crystal; symmetry; case; method; out-of-plane displacement of outer barium atoms (positive away from the slab centre) [Å]; out-of-plane displacement of outer calcium atoms (positive away from the slab centre) [Å]
BaCaAu₃; Cmcm, orthorhombic; (001) surface plane, BaCaAu₃-terminated, with BaCaAu₃ beneath; r2SCAN; -0.10; -0.25